When an O atom (bonded to 1 In and 2 Ga; 2.98 Å from the defect) at an O vacancy holding two H (charge 0; as two H on metals; the missing O was bonded to 1 In and 2 Ga; nearest metals Ga at 2.0 Å, In at 2.0 Å, Ga at 2.4 Å, Ga at 3.0 Å and Ga at 3.2 Å) in amorphous InGaO_x (In/Ga = 1/5) is calculated with r2SCAN meta-GGA (remark: such values missed their lab check; a learned potential made the glass), the electric quadrupole coupling constant C_Q of the O-17 nucleus is 5.15 MHz and the quadrupolar asymmetry is 0.48.